Cu1 Fe2 Ni1 in Cm by GGA-PBEsol -> formation energy per atom 0.09 eV/atom
C1 N2 Nb1 W2 in P-6m2, -0.8% biaxial strain parallel to (0001) by GGA-PBEsol -> volume 10.2 A^3/atom
Mo1 Nb1 in Pm-3m by GGA-PBE -> D(E) averaged from about 0.2 eV below to about 0.2 eV above E_F 0.581 states/eV per atom
Mo2CoNiP2 in P-62m by GGA-PBEsol -> D(E) averaged from about 0.4 eV below to about 0.4 eV above E_F 0.637 states/eV per atom
Ag1 Br1 Cl1 In1 in Amm2 by TPSS (remark: doubtful: it includes the strain energy of another functional's geometry) -> formation energy per atom -0.51 eV/atom
Heusler Co2MnGa by GGA-PBEsol -> volume 11.2 A^3/atom
O6 Sn1 Sr2 Zr1 in P4/mmm by SevenNet-0 (machine-learned potential) -> formation energy per atom -2.73 eV/atom
Au2 Bi2 Sb1 Sn1 in Pmm2 by GGA-PBEsol -> formation energy per atom -0.05 eV/atom